Computed values

[ωB97M-V//r2SCAN+rVV10] SiO2(101) surface (α-cristobalite) bearing 4.9 OH/nm² as single silanols, reaction O-SiMe2(NMe2)* + H2O2 → O-SiMe2(OOH)* + HNMe2 (co-reactant's ligand exchange; following O-H* + SiMe2(NMe2)2 → O-SiMe2(NMe2)* + HNMe2; the grafted Si is bonded to one O of the surface), 1.63 nm² cell (remark: r2SCAN+rVV10 missed its lab check on barriers; a higher saddle may lie on the way; a lower path may exist): transition-state energy relative to the adsorbed state = 0.89 eV, TS energy vs. separated reactants = 0.20 eV, reverse barrier from the adsorbed products = 1.43 eV, max(Ej − Ei) over all states i and later states j of the reaction path, including the desorbed state = 0.90 eV
[optB88-vdW//r2SCAN+rVV10] Si(110) at 1 ML H coverage (one H on every top-layer Si), reaction AsH3 → AsH2* + H* (opening one of the surface's Si-Si bonds), 1.25 nm² cell (remark: r2SCAN+rVV10 missed its lab check on barriers): ΔE‡ (from the adsorbed state) = 2.15 eV, apparent activation energy relative to the separated reactants = 1.94 eV